{"formula": "Co₆BSiGe", "sg": "#174", "case": "FM spin arrangement", "xc": "r2SCAN", "remark": "doubtful", "atomic volume [Å³ per atom]": 10.4}
{"formula": "HfNiAgAl", "sg": "F-43m", "xc": "LDA", "atomic volume [Å³ per atom]": 14.8}
{"formula": "AgAlSiS₄", "sg": "#82", "xc": "r2SCAN", "atomic volume [Å³ per atom]": 22.0}
{"formula": "HfZrSe10", "sg": "Amm2", "case": "-3.6% biaxial strain in the (001) plane", "xc": "r²SCAN+rVV10", "atomic volume [Å³ per atom]": 24.6}
{"formula": "Ti₂InAl", "sg": "#123", "case": "-0.8% equibiaxial strain in (100)", "xc": "PBEsol", "atomic volume [Å³ per atom]": 16.9}
{"formula": "InAl₃PSb₃", "sg": "#160", "xc": "PBEsol", "atomic volume [Å³ per atom]": 28.3}
{"formula": "Hf₃Zr₂TiCu₆", "sg": "#35", "xc": "HSE06", "atomic volume [Å³ per atom]": 16.8}
{"formula": "C₃H₅NTe₂", "sg": "#2", "xc": "HSE06+D3", "atomic volume [Å³ per atom]": 15.7}
{"formula": "Cd₅Zn₂Se₇", "sg": "#160", "case": "+0.5% equibiaxial strain in (0001)", "xc": "r2SCAN", "atomic volume [Å³ per atom]": 27.2}
{"formula": "Rh₄Zn₃As", "sg": "#139", "xc": "r²SCAN+SOC", "atomic volume [Å³ per atom]": 13.4}
{"formula": "Hg3Zn5S5Se3", "sg": "P3m1", "xc": "PBEsol", "atomic volume [Å³ per atom]": 22.6}
{"formula": "CS₂", "sg": "#136", "case": "under 3 GPa pressure", "xc": "rVV10", "atomic volume [Å³ per atom]": 21.0}